Calculated properties

Formula	Space group	System	Functional	Remark	Result
Si(001)-(2×1) surface covered with adsorbed hydrogen	-	band of the Si-B stretch of BH2 bonded to two Si (mixed with the motion of the slab's own bonds; the lower in wavenumber of 2 such; one mode per cell) at the reacting site after the step BH3(g) + H* → BH2* + H2(g) (at a surface Si atom), slab model with a cell area of 2.4 nm²	rev-vdW-DF2	not checked against measurements; the product may have lower forms	infrared intensity (per cell, field normal to the surface) 0.7 km/mol
amorphous indium zinc oxide with an atomic In:Zn ratio of 1:1	-	In atom (neighbours O at 2.08, 2.12, 2.12, 2.13 and 2.25 Å; nearest metal In at 3.20 Å; 4.37 Å from the defect) at an O vacancy (charge +1; the missing O was bonded to 3 In; nearest metals In at 2.2 Å, In at 2.2 Å, In at 2.4 Å, Zn at 3.2 Å and Zn at 3.4 Å)	r2SCAN	a learned potential made the glass; it may ionize in a larger cell; this form is never the stable one in HSE06	net s spin on the atom (in its PAW sphere) 0.003 electrons; net p spin on the atom (in its PAW sphere) 0.001 electrons; net d spin on the atom (in its PAW sphere) 0.001 electrons
AlH(CH3)F_ads → Al(CH3)F_ads + H_ads on aluminum-terminated Al3Ta(110)	-	-	optB88-vdW//rev-vdW-DF2	this method puts whole depositions too far uphill	reaction energy (each species adsorbed separately) 0.67 eV
AlN	P63mc	cleavage through a sheet of P on N sites in the (10-10) plane, wurtzite structure, 1.62 P per nm² or 1 per 4 primitive cells of the plane, neutral cell, cut between atomic planes 1.79 Å apart, with Al and N outermost on both sides	r2SCAN	on a k-mesh that may miss the band edges	computed band gap (at a rigid opening of 0.25 Å) 3.79 eV; computed band gap (at a rigid opening of 0.45 Å) 3.40 eV; computed band gap (at a rigid opening of 0.65 Å) 3.00 eV; computed band gap (at a rigid opening of 0.9 Å) 2.50 eV; computed band gap (at a rigid opening of 1.4 Å) 1.74 eV; computed band gap (at a rigid opening of 2.2 Å) 1.16 eV
Ga in place of one Si atom 0.6 Å below the Si-terminated hexagonal MoSi2(10-11) surface	-	-	BEEF-vdW on rescaled rev-vdW-DF2 geometries	the same calculation in rev-vdW-DF2 missed its lab check on pure metals	substitution energy (Ga taken from gaseous GaH3 minus 3/2 H2, Si returned to solid Si) -1.39 eV; segregation energy (from the like site 4.5 Å deep, negative if this site is favored) -0.63 eV
gas-phase reaction Al(CH3)3 + SiH(OSiH3)3 → Al(Si(OSiH3)3)(CH3)2 + CH4	-	second reactant: a molecular model of a hydride; surface modeled: silica	transition-state theory with Eckart tunneling on r2SCAN-D4//ωB97X-D3(BJ)	not checked against measurements	log10 of the rate constant in cm³ molecule⁻¹ s⁻¹ (100 °C, high-pressure limit) -30.5; log10 of the rate constant in cm³ molecule⁻¹ s⁻¹ (200 °C, high-pressure limit) -27.2; log10 of the rate constant in cm³ molecule⁻¹ s⁻¹ (300 °C, high-pressure limit) -25.0; log10 of the rate constant in cm³ molecule⁻¹ s⁻¹ (400 °C, high-pressure limit) -23.4
Sc-doped t-HfO2 (P42/nmc) with 6.25% cation substitution, 1.56% charge-compensating and 3.12% uncompensated O vacancies per O site	-	fully relaxed, single Hf30Sc2O61 SQS	LDA	not checked against measurements; the tetragonal cell is distorted, and is tetragonal only on average	shortest edge of the pseudocubic cell 4.997 Å; middle edge of the pseudocubic cell 5.035 Å; longest edge of the pseudocubic cell 5.074 Å
amorphous indium gallium zinc oxide with an atomic ratio of In:Ga:Zn = 4:2:3	-	In atom (neighbours O at 2.06, 2.06 and 2.11 Å; H at 1.73 Å; nearest metal Zn at 3.17 Å; 1.73 Å from the defect) at an O vacancy holding two H (charge 0; as two H on metals; the missing O was bonded to 4 In; nearest metals In at 2.1 Å, In at 2.2 Å, In at 2.6 Å, In at 2.6 Å and In at 3.3 Å)	LAK ΔSCF on r2SCAN geometries	not checked against measurements; a learned potential made the glass	core-level In 3d binding-energy shift (relative to its element's mean in the defect-free film) -0.01 eV